H2 on the Al/Co-terminated (110) surface of CoAl at an initial N(CH3)2 coverage of 3.3 nm⁻², lateral cell area: 0.91 nm² / rev-vdW-DF2 / H–H bond length in the adsorbate: 0.76 Å